Simulation summary

According to r²SCAN + spin-orbit coupling, mobile electrons in Ba$_{3}$P$_{3}$N$_{7}$ [P2/c, #13] has a Seebeck coefficient at 900 K (doping 1e+18 per cm³) of -750 μV/K, a Seebeck coefficient at 900 K (doping 1e+19 per cm³) of -551 μV/K, a Seebeck coefficient at 900 K (doping 1e+20 per cm³) of -353 μV/K and a Seebeck coefficient at 900 K (doping 1e+21 per cm³) of -153 μV/K.
According to r²SCAN+rVV10, NdSBr [P21/c] (at 300 K) has a lattice thermal conductivity within one 100 nm grain (a) of 1.1 W/(m K), a lattice thermal conductivity within one 100 nm grain (b) of 1.9 W/(m K) and a lattice thermal conductivity within one 100 nm grain (c) of 1.8 W/(m K).
At the r²SCAN level, W$_{2}$NiB$_{2}$ [Immm, #71] shows a phonon-limited resistivity at 300 K of 24.0 μΩ cm.
According to r²SCAN, AuGa [Pnma, #62] has a vibrational free energy (50 K) of 19 meV/atom, a vibrational free energy (100 K) of 11 meV/atom, a vibrational free energy (200 K) of -18 meV/atom, a vibrational free energy (298 K) of -58 meV/atom, a vibrational free energy (600 K) of -228 meV/atom and a vibrational free energy (1000 K) of -512 meV/atom.
According to r²SCAN + spin-orbit coupling, mobile electrons in SiP$_{2}$O$_{7}$ [P2$_{1}$/c, #14] has a Seebeck coefficient at 300 K (doping 1e+18 per cm³) of -405 μV/K, a Seebeck coefficient at 300 K (doping 1e+19 per cm³) of -214 μV/K and a Seebeck coefficient at 300 K (doping 1e+20 per cm³) of -69 μV/K.
According to r²SCAN, SrAl$_{2}$SiO$_{3}$N$_{2}$ [P2$_{1}$2$_{1}$2$_{1}$, #19] has a refractive indices for light polarised (along a) of 1.827, a refractive indices for light polarised (along b) of 1.809 and a refractive indices for light polarised (along c) of 1.798.
According to r²SCAN, Sr3ZnPdO6 [R-3c] has a rms displacement at 298 K (O, c) of 0.093 Å and a rms displacement at 298 K (O, perpendicular to c) of 0.089 Å.
At the HSE level, Ca$_{3}$Mn$_{2}$O$_{8}$ [R$\bar{3}$m, #166] shows an electronic permittivity of 3.89, a refractive index of 1.97, a birefringence of 0.016, a reflectance below the gap of 0.107 and an electronic polarisability of 18.8 Å³ per formula unit.
According to r²SCAN, Ag$_{2}$ZnF$_{8}$ [P2$_{1}$/c, #14] (300 K) has a median speed (heat carriers along the worst direction) of 1.0 km/s and a median lifetime (heat carriers along the worst direction) of 5.8 ps.
According to r²SCAN, TlPaGeO$_{5}$ [C2/c, #15] (remark: has imaginary modes) has a most imaginary phonon frequency of -18 cm-1 and a highest phonon frequency of 847 cm-1.
According to HSE06 + spin-orbit coupling, hole transport in Rb$_{2}$Pb(SeO$_{4}$)$_{2}$ [R$\bar{3}$m, #166] has a Seebeck coefficient at 900 K (doping 1e+18 per cm³) of 789 μV/K, a Seebeck coefficient at 900 K (doping 1e+19 per cm³) of 590 μV/K, a Seebeck coefficient at 900 K (doping 1e+20 per cm³) of 392 μV/K and a Seebeck coefficient at 900 K (doping 1e+21 per cm³) of 189 μV/K.
At the r²SCAN + spin-orbit coupling level, mobile electrons in ordered AgTe$_{0.5}$S$_{1.5}$ [Cc, #9] shows a Seebeck coefficient at 900 K (doping 1e+18 per cm³) of -701 μV/K, a Seebeck coefficient at 900 K (doping 1e+19 per cm³) of -503 μV/K, a Seebeck coefficient at 900 K (doping 1e+20 per cm³) of -307 μV/K and a Seebeck coefficient at 900 K (doping 1e+21 per cm³) of -122 μV/K.